First-principles data

cubic Ti3Zn2O (space group P4132) was studied in r²SCAN+rVV10, where its cell volume per atom equals 13.0 Å3/atom. Within DFT-HSE06, orthorhombic ZnBeO2 (space group Pna21) is found to have a theoretical minimum vertical gap between the valence and conduction bands of 4.71 eV. rhombohedral Ca2Ni7 (space group R-3m) was studied in DFT-r2SCAN (remark: the magnetic order is undecided), where its maximum magnetic moment on an individual atom equals 0.61 Bohr magnetons, its spontaneous magnetization equals 0.28 T, its magnitude of the spin polarisation of the Fermi-level density of states equals 56 % and its min(E_non-FM) − EFM equals 4 meV per magnetic atom. tetragonal LiY2TlO (space group P4/mmm) was studied in Boltzmann equation in r²SCAN (remark: without scattering by electrons; metallic, and in good metals electrons carry most of the heat; the lattice part leaves out scattering by electrons, so may be too high), where its κph anisotropy (most conductive over least conductive direction) at T = 300 K in r2SCAN equals 1.69, its lattice thermal conductivity along the least conductive direction at 300 K (r2SCAN) equals 4.28 W/m-K and its BTE-calculated mean phonon thermal conductivity κph at 300 K using the r²SCAN functional equals 6.23 W/m-K.